optB86b-vdW run on orthorhombic PtGe2 (space group Cmce, orthorhombic) finished: heat of formation = -0.32 eV atom⁻¹
DFT-r2SCAN run on tetragonal ZnAu2O2 (space group I4/mmm, tetragonal) finished: heat of formation = -0.52 eV atom⁻¹
DFT-r2SCAN run on NaAg3NiPdO6 (space group R3c) finished: heat of formation = -0.71 eV atom⁻¹
DFT-r2SCAN run on ScTaO4 (space group P-421m) finished: heat of formation = -3.46 eV atom⁻¹
DFT-r2SCAN run on Bi6PoO12 (space group R-3) finished: heat of formation = -1.18 eV atom⁻¹
r²SCAN+rVV10 run on rhombohedral TlCu3In6SnSe13 (space group R3, rhombohedral) finished: heat of formation = -0.55 eV atom⁻¹
r²SCAN+rVV10 run on CuPt-type InGaAs2 finished: heat of formation = -0.37 eV atom⁻¹
DFT-r2SCAN run on rhombohedral Rh3SbS6 (space group R3, rhombohedral) finished: heat of formation = -0.44 eV atom⁻¹
r²SCAN+rVV10 run on triclinic (PH4)Cl·3HF (space group P1, triclinic) finished: heat of formation = -0.98 eV atom⁻¹
r²SCAN+rVV10 run on hexagonal TaC (space group P63/mmc, hexagonal) finished: heat of formation = -0.67 eV atom⁻¹ [measured: TaC (phase not stated): formation enthalpy = -144.1 kJ/mol, or -0.7467 eV/atom (single crystal, 298.15 K, extrapolated to x = 1 from TaC_x data, oxygen bomb calorimetry)]
r²SCAN+U run on rhombohedral MgMnGe2O6 (space group R3, rhombohedral) finished: heat of formation = -2.13 eV atom⁻¹
DFT-r2SCAN run on hexagonal Nb2GaN (space group P63/mmc, hexagonal) finished: heat of formation = -0.81 eV atom⁻¹
r²SCAN+rVV10 run on tetragonal Cd2PCl (space group I-42d, tetragonal) finished: heat of formation = -0.57 eV atom⁻¹
DFT-HSE06 run on hexagonal Cu2S (space group P63/mcm, hexagonal) finished: heat of formation = -0.31 eV atom⁻¹ [measured: Cu2S (phase not stated): formation enthalpy = -79.5 kJ/mol]
DFT-PBEsol run on rhombohedral Ba3TiRuO6 (space group R-3c, rhombohedral) finished: heat of formation = -2.54 eV atom⁻¹
DFT-r2SCAN run on skutterudite Sn3Ir2Te3 finished: heat of formation = -0.45 eV atom⁻¹
DFT-r2SCAN run on B6C (space group Cmcm) finished: heat of formation = -0.05 eV atom⁻¹
DFT-r2SCAN run on AgAuZn2 (space group I-4m2) finished: heat of formation = -0.15 eV atom⁻¹
DFT-r2SCAN run on orthorhombic CoNi2Ga2Ge (space group P212121, orthorhombic) finished: heat of formation = -0.26 eV atom⁻¹
DFT-r2SCAN run on trigonal WRe2N (space group P3m1, trigonal) finished: heat of formation = -0.17 eV atom⁻¹
DFT-HSE06 run on rhombohedral SnSe (space group R3m, rhombohedral) finished: heat of formation = -0.40 eV atom⁻¹ [measured: SnSe (Pnma): formation enthalpy = -0.45966 eV/atom]
DFT-HSE06 run on tetragonal ZnGaAlHfN4 (space group I-4, tetragonal) finished: heat of formation = -0.95 eV atom⁻¹
DFT-r2SCAN run on monoclinic Te8S (space group C2, monoclinic) finished: heat of formation = 0.01 eV atom⁻¹
DFT-r2SCAN run on monoclinic Ra3TeO6 (space group P21/c, monoclinic) finished: heat of formation = -2.37 eV atom⁻¹